First-principles data

Crystal & Case & Method & Remark & Mean Bader charge of the Si bonded to it (before the kick) [e] \\
\hline
Si(111), with one H on each top Si atom, then modified (added H: 3.5 per nm²) & recoil ejection of H from the surface, kick along the outward normal to the H atom, which has 1 H-Si bond to the surface and is outermost, 1.15 nm² cell at 0 K & r2SCAN meta-GGA & Bader's method divides the host's own bonds unreliably & 1.36 \\